First-principles data

CaNb2O6 [Pbcn] by HSE06+D3 → electronic contribution to the dielectric constant 4.13
double perovskite barium yttrium tantalate [Fm3̄m] by B3LYP → electronic contribution to the dielectric constant 4.02
YAG (Y3Al5O12) [Ia-3d] by PBE0 → electronic contribution to the dielectric constant 3.29 [lab value: electronic permittivity = 3.5 (garnet)]
tausonite (STO), crystal structure from r2SCAN with D4 dispersion by r2SCAN → electronic contribution to the dielectric constant 5.63 [lab value: electronic permittivity = 6.2 (from n squared)]
zincospiroffite (Zn₂Te₃O₈) by r2SCAN → electronic contribution to the dielectric constant 4.06
huanzalaite (magnesium tungstate) by revPBE+D3 → electronic contribution to the dielectric constant 4.33
Ba₃Sr₂Ti₅O₁₅ [C2/m] by RPBE → electronic contribution to the dielectric constant 6.56
weissbergite (thallium antimony sulfide) [P1̄], based on the r²SCAN-rVV10 crystal structure by r2SCAN+rVV10 with independent particles and HSE06's gap → electronic contribution to the dielectric constant 9.35 [lab value: electronic permittivity = 10.732 (300 K, refractive index dispersion)]
scheelite-type potassium periodate by revPBE → electronic contribution to the dielectric constant 2.41
MnNb₂O₆ (manganese niobate) [Pbcn] by PBE+U → electronic contribution to the dielectric constant 5.36
BiMn₂O₅ [Pbam], based on the r²SCAN-rVV10 crystal structure by HSE06 (remark: on the structure from r²SCAN+rVV10) → electronic contribution to the dielectric constant 6.38
scheelite-type strontium molybdate by B3LYP → electronic contribution to the dielectric constant 3.23